DFT results

corundum (Al2O3), complex of silicon on the aluminum site and silicon on the aluminum site (Si(Al)–Si(Al)), charge +1, spin 1/2, about C1 symmetry, nucleus: O with 1 Si at 1.73 Å and 3 Al at 1.89 to 2.10 Å, 1.73 Å from the atom with the most spin
functional: r²SCAN on HSE06 geometries
remark: this charge is never the stable one; the sign means little, as η is near 1
¹⁷O quadrupole coupling constant: 2.87 MHz

monoclinic HfO2, complex of scandium on the hafnium site and magnesium on the hafnium site (Sc(Hf)–Mg(Hf)), charge 0, spin 1/2, about C1 symmetry, nucleus: O with 1 O at 1.33 Å, 1 Mg at 2.28 Å and 1 Hf at 2.31 Å, 1.33 Å from the atom with the most spin
functional: DFT-HSE06
remark: the sign means little, as η is near 1
¹⁷O quadrupole coupling constant: 15.3 MHz
η_EFG: 0.98